Computed values

CoSi2 (space group Fm-3m), free-standing (111) slab, 1.12 nm thick,, 11-layer slab, Si-terminated on both sides, outermost Si–Si interlayer spacing 1.53 Å before relaxation, transport along [1-21] at 300 K by PBEsol on rescaled r²SCAN geometries (remark: not checked against measurements) -> G_ball/W (ΔE_F = -0.2 eV) 11.9 G₀/nm, G_ball/W (ΔE_F = -0.1 eV) 10.8 G₀/nm, G_ball/W (ΔE_F = +0.1 eV) 10.7 G₀/nm, G_ball/W (ΔE_F = +0.2 eV) 10.5 G₀/nm
Al3Sc (space group Pm-3m), free-standing 0.71 nm thick (111) film, 3 atomic layers, with 3.5 N atoms/nm² adsorbed in an ordered layer on the top face, 300 K, current along [10-1] by PBEsol on rescaled r²SCAN geometries (remark: not checked against measurements) -> G_ball/W (ΔE_F = -0.2 eV) 3.90 G₀/nm, G_ball/W (ΔE_F = -0.1 eV) 3.52 G₀/nm, G_ball/W (ΔE_F = +0.1 eV) 3.01 G₀/nm, G_ball/W (ΔE_F = +0.2 eV) 3.55 G₀/nm
Al (space group Fm-3m), free-standing (111) slab, 0.46 nm thick,, conduction along [1-21] at 300 K, 2 atomic planes thick by RPBE on rescaled r²SCAN geometries (remark: not checked against measurements) -> G_ball/W (ΔE_F = -0.2 eV) 10.2 G₀/nm, G_ball/W (ΔE_F = -0.1 eV) 10.4 G₀/nm, G_ball/W (ΔE_F = +0.1 eV) 9.93 G₀/nm, G_ball/W (ΔE_F = +0.2 eV) 9.29 G₀/nm
ZrN (space group Fm-3m), free-standing 1.72 nm thick (111) film, 13 atomic layers, both faces Zr-terminated, 300 K, current along [1-21] by RPBE on rescaled r²SCAN geometries (remark: not checked against measurements; functionals differ widely on its moments) -> Sharvin conductance per unit width 13.7 G₀/nm, ballistic conductance per unit cross-sectional area 0.612 ×10¹⁵ S/m², ballistic conductance per unit area normalised by its bulk value 0.547, bulk-normalized conductivity (CRTA, same τ as bulk) 0.274, majority-spin ballistic conductance fraction G_maj/(G_maj + G_min) 45 %
AlIr (space group Pm-3m), free-standing (110) slab, 1.91 nm thick,, conduction along [001] at 300 K, 9 atomic planes thick by RPBE on rescaled r²SCAN geometries (remark: not checked against measurements) -> G_ball/W (ΔE_F = -0.2 eV) 13.5 G₀/nm, G_ball/W (ΔE_F = -0.1 eV) 12.6 G₀/nm, G_ball/W (ΔE_F = +0.1 eV) 11.4 G₀/nm, G_ball/W (ΔE_F = +0.2 eV) 11.0 G₀/nm
Ag (space group Fm-3m), free-standing (110) slab, 1.16 nm thick,, conduction along [1-10] at 300 K, 8 atomic planes thick by r2SCAN meta-GGA (remark: not checked against measurements) -> Sharvin conductance per unit width 14.2 G₀/nm, ballistic conductance per unit cross-sectional area 0.950 ×10¹⁵ S/m², ballistic conductance per unit area normalised by its bulk value 1.05, bulk-normalized conductivity (CRTA, same τ as bulk) 1.00
AlRu (space group Pm-3m), free-standing (110) slab, 1.05 nm thick,, conduction along [001] at 300 K, 5 atomic planes thick by r2SCAN meta-GGA (remark: not checked against measurements; magnetic here, unlike the bulk, perhaps spuriously; functionals differ widely on its moments) -> G_ball/W (ΔE_F = -0.2 eV) 16.4 G₀/nm, G_ball/W (ΔE_F = -0.1 eV) 15.6 G₀/nm, G_ball/W (ΔE_F = +0.1 eV) 13.6 G₀/nm, G_ball/W (ΔE_F = +0.2 eV) 12.4 G₀/nm
Os (space group P63/mmc), free-standing 0.69 nm thick (11-20) film, 5 atomic layers, 300 K, current along [0001] by PBEsol on rescaled r²SCAN geometries (remark: not checked against measurements) -> G_ball/W (ΔE_F = -0.2 eV) 12.0 G₀/nm, G_ball/W (ΔE_F = -0.1 eV) 12.5 G₀/nm, G_ball/W (ΔE_F = +0.1 eV) 11.2 G₀/nm, G_ball/W (ΔE_F = +0.2 eV) 11.5 G₀/nm
WSi2 (space group I4/mmm), free-standing (110) slab, 0.23 nm thick,, 1 ML, T = 300 K, I ∥ [1-1-1] by RPBE on rescaled r²SCAN geometries (remark: not checked against measurements) -> G_ball/W (ΔE_F = -0.2 eV) 4.60 G₀/nm, G_ball/W (ΔE_F = -0.1 eV) 4.85 G₀/nm, G_ball/W (ΔE_F = +0.1 eV) 4.85 G₀/nm, G_ball/W (ΔE_F = +0.2 eV) 4.51 G₀/nm
Ru (space group P63/mmc), free-standing (10-10) slab, 0.7 nm thick,, 6 atomic planes, top and bottom Ru-terminated and truncated 0.78 Å above the next plane, [1-210] transport at 300 K by PBEsol + non-self-consistent spin-orbit coupling on rescaled r²SCAN geometries (remark: not checked against measurements; functionals differ widely on its moments) -> G_ball/W (ΔE_F = -0.2 eV) 14.3 G₀/nm, G_ball/W (ΔE_F = -0.1 eV) 15.7 G₀/nm, G_ball/W (ΔE_F = +0.1 eV) 14.4 G₀/nm, G_ball/W (ΔE_F = +0.2 eV) 13.7 G₀/nm
W (space group Im-3m), free-standing (110) slab, 0.67 nm thick,, 3 layers of atoms, upper face decorated with ordered hydrogen adatoms (7 nm⁻²), J ∥ [001], T = 300 K by PBEsol on rescaled r²SCAN geometries (remark: not checked against measurements) -> Sharvin conductance per unit width 9.69 G₀/nm, ballistic conductance per unit cross-sectional area 1.12 ×10¹⁵ S/m², ballistic conductance per unit area normalised by its bulk value 1.13, bulk-normalized conductivity (CRTA, same τ as bulk) 0.798, ballistic conductance ratio G/G_clean (same crystallographic direction) 0.780
Ir (space group Fm-3m), free-standing (111) slab, 1.78 nm thick,, 8 layers of atoms, upper face decorated with ordered fluorine adatoms (7.8 nm⁻²), J ∥ [1-21], T = 300 K by r2SCAN meta-GGA (remark: not checked against measurements) -> Sharvin conductance per unit width 33.9 G₀/nm, ballistic conductance per unit cross-sectional area 1.47 ×10¹⁵ S/m², ballistic conductance per unit area normalised by its bulk value 0.742, bulk-normalized conductivity (CRTA, same τ as bulk) 0.578, ballistic conductance ratio G/G_clean (same crystallographic direction) 0.877
Ta (space group Im-3m), free-standing (110) slab, 1.17 nm thick,, 5 layers of atoms, upper face decorated with ordered nitrogen adatoms (6.5 nm⁻²), J ∥ [1-1-1], T = 300 K by PBEsol + non-self-consistent spin-orbit coupling on rescaled r²SCAN geometries (remark: not checked against measurements) -> Sharvin conductance per unit width 15.2 G₀/nm, ballistic conductance per unit cross-sectional area 1.02 ×10¹⁵ S/m², ballistic conductance per unit area normalised by its bulk value 0.560, bulk-normalized conductivity (CRTA, same τ as bulk) 0.321, ballistic conductance ratio G/G_clean (same crystallographic direction) 0.765
MoP (space group P-6m2), free-standing 0.48 nm thick (0001) film, 3 atomic layers, both faces Mo-terminated, 300 K, current along [11-20] by PBEsol on rescaled r²SCAN geometries (remark: not checked against measurements) -> Sharvin conductance per unit width 7.72 G₀/nm, ballistic conductance per unit cross-sectional area 1.26 ×10¹⁵ S/m², ballistic conductance per unit area normalised by its bulk value 2.01, bulk-normalized conductivity (CRTA, same τ as bulk) 1.59
MoSi2 (space group I4/mmm), free-standing (110) slab, 1.81 nm thick,, 8 layers of atoms, upper face decorated with ordered nitrogen adatoms (5.6 nm⁻²), J ∥ [1-1-1], T = 300 K by r2SCAN meta-GGA (remark: not checked against measurements) -> G_ball/W (ΔE_F = -0.2 eV) 3.83 G₀/nm, G_ball/W (ΔE_F = -0.1 eV) 3.96 G₀/nm, G_ball/W (ΔE_F = +0.1 eV) 5.26 G₀/nm, G_ball/W (ΔE_F = +0.2 eV) 5.20 G₀/nm
AlNi (space group Pm-3m), free-standing (111) slab, 0.74 nm thick,, 9-atomic-layer slab, Al termination on both surfaces, ordered F overlayer adsorbed on the upper one at a coverage of 7.1 atoms/nm², 300 K, current ∥ [10-1] by PBEsol on rescaled r²SCAN geometries (remark: not checked against measurements) -> G_ball/W (ΔE_F = -0.2 eV) 7.53 G₀/nm, G_ball/W (ΔE_F = -0.1 eV) 8.21 G₀/nm, G_ball/W (ΔE_F = +0.1 eV) 9.98 G₀/nm, G_ball/W (ΔE_F = +0.2 eV) 10.2 G₀/nm